Compound  Space group  Case  Functional  Remark  Result
monoclinic HfZrO4  Pc, no. 7  Cu-for-Hf substitution, net spin 3 μB at charge +2 and 4 μB at charge +1, in a metastable form at charge +1  r2SCAN  the same atoms are lower as another defect; one charge is never the lowest (negative U); a lower electronic state was found; one charge would lose its carrier to a band; the host also self-traps holes; such energies were too low in their lab check  vertical absorption energy for exciting a valence band electron to the defect at charge +2 1.56 eV
α-quartz SiO2  -  complex formed by the H interstitial and the H interstitial, net spin 1 μB at charge -1 and 0 μB at charge -2  r2SCAN  one charge is never the lowest (negative U); the pair isn't bound at some charges; such energies were too low in their lab check  vertical defect-to-conduction-band transition energy, initial charge -2 3.90 eV; classical (Franck-Condon) emission energy for radiative hole capture at charge -2 2.70 eV
cubic In2O3  -  Ni-for-In substitution, on the In site with 6 O neighbours at a mean 2.18 Å, net spin 0 μB at charge +1 and 1 μB at charge 0  HISS  a lower electronic state was found; the host also self-traps holes; such values missed their lab check  vertical absorption energy for exciting a valence band electron to the defect at charge +1 2.38 eV
monoclinic ZrO2  P21/c  Te on O's site, on the O site with 3 Zr neighbours at a mean 2.09 Å, net spin 0 μB at charge +8 and 1 μB at charge +7  r2SCAN  it has rearranged away from the named sites; one charge is never the lowest (negative U); an unsure charge correction; the host also self-traps holes; such energies were too low in their lab check  vertical absorption energy for exciting a valence band electron to the defect at charge +8 2.96 eV
beta-Si3N4  P6_3/m, no. 176  Au interstitial, net spin 1 μB at charge -2 and 0 μB at charge -3  HISS  one charge is never the lowest (negative U); such values missed their lab check  vertical defect-to-conduction-band transition energy, initial charge -3 2.06 eV; classical (Franck-Condon) emission energy for radiative hole capture at charge -3 4.56 eV
monoclinic HfO2  -  N interstitial, net spin 0 μB at charge +1 and 1 μB at charge 0, in a metastable form at charge 0  DD-r2SCAN  depends on the cell's size; such values missed their lab check  vertical defect-to-conduction-band transition energy, initial charge 0 1.58 eV
sapphire (Al2O3)  -  Ru-for-Al substitution, net spin 2 μB at charge -3 and 1 μB at charge -4, in a metastable form at charge -3  DD-r2SCAN  one charge is never the lowest (negative U); an unsure charge correction; such values missed their lab check  vertical defect-to-conduction-band transition energy, initial charge -4 4.14 eV; classical (Franck-Condon) emission energy for radiative hole capture at charge -4 6.01 eV
beta-Ga2O3  C2/m, no. 12  Te-for-O substitution, on the O site with 4 Ga neighbours at a mean 2.01 Å, net spin 0 μB at charge +6 and 1 μB at charge +5, in a metastable form at charge +5  HISS  it has rearranged away from the named sites; the same atoms are lower as another defect; one charge is never the lowest (negative U); an unsure charge correction; such values missed their lab check  vertical defect-to-conduction-band transition energy, initial charge +5 4.98 eV